| compound | space group | case | functional | remark | mean electron mass [m_e] |
|---|---|---|---|---|---|
| Ba<sub>2</sub>SrLu<sub>4</sub>O<sub>9</sub> | R32, no. 155 | under 15 GPa | DFT (r2SCAN) | doubtful | 3.06 |
| AlBiSe | Pnma, no. 62 | - | DFT (PBEsol) | - | 0.12 |
| AsOFCl<sub>2</sub> | P2<sub>1</sub>/c, no. 14 | - | rev-vdW-DF2 | - | 0.84 |
| Mg<sub>7</sub>S<sub>3</sub>Te<sub>4</sub> | R3m, no. 160 | - | DFT (PBEsol) | - | 0.23 |
| K2NiF4-type Ca<sub>2</sub>GeO<sub>4</sub> | I4/mmm, no. 139 | - | DFT (PBEsol) | - | 0.43 |
| As2O5 | P63/mmc | - | SOGGA11 | - | 0.70 |
| Mg<sub>2</sub>CdHgTe<sub>4</sub> | I-4, no. 82 | +1.5% equibiaxial strain in (001) | TASK | - | 0.25 |
| MgAuF5 | P-1 | - | DFT (r2SCAN) | doubtful | 3.80 |
| SrSi4O9 | P-6c2 | - | TM | - | 0.51 |
| H<sub>3</sub>PO<sub>4</sub> | Cm, no. 8 | under 4 GPa | DFT (LDA) | - | 0.47 |
| C<sub>8</sub>H<sub>7</sub>ClO<sub>2</sub>Ru | P-1, no. 2 | +3% biaxial strain in (001), no Poisson relaxation | DFT (r2SCAN) | - | 2.94 |
| YLuGe<sub>2</sub>O<sub>7</sub> | C2, no. 5 | - | DFT (PBEsol) | - | 0.42 |
| HfZrPdS<sub>6</sub> | P1, no. 1 | - | rev-vdW-DF2 | doubtful | 0.40 |
| RbTaP<sub>2</sub>O<sub>8</sub> | C2/m, no. 12 | +1.5% uniaxial deformation along [001], cell otherwise fixed | AM05 | doubtful | 1.07 |
| HfZr<sub>3</sub>S<sub>3</sub>Se<sub>5</sub> | Cm, no. 8 | - | rev-vdW-DF2 | doubtful | 0.49 |
| ScTaO<sub>4</sub> | P2<sub>1</sub>, no. 4 | - | rev-vdW-DF2 | - | 2.07 |
| KO | Cmce, no. 64 | -1.5% [100] uniaxial strain | DFT (PBEsol) | - | 0.97 |
| K<sub>2</sub>SI<sub>3</sub>Br<sub>3</sub> | Fmm2, no. 42 | - | r2SCAN+D3(BJ) | - | 0.31 |
| CsRbBr<sub>2</sub>I<sub>4</sub> | R-3m, no. 166 | - | optB88-vdW | - | 0.77 |
| W<sub>4</sub>Se<sub>5</sub>Te<sub>3</sub> | Cm, no. 8 | +2.4% [010] uniaxial strain | r2SCAN+D3(BJ) | - | 0.52 |
| ZnGeO<sub>3</sub> ilmenite | - | strained +1.5% in shear between [1-100] and [0001] | hybrid DFT (HSE06) | - | 0.27 |
| Ba<sub>2</sub>ZrPdO<sub>6</sub> | Fm-3m, no. 225 | - | TASK | doubtful | 0.37 |
| CaSbAsO<sub>6</sub> | P312, no. 149 | - | vdW-DF | - | 0.43 |
| Sn<sub>2</sub>SeTe | - | free-standing 2D crystal | DFT (LDA) | doubtful | 0.09 |